Calculated properties

r2SCAN+rVV10 predicts that the (11-20) In2Bi surface (P63/mmc) has a WF of 4.0 eV.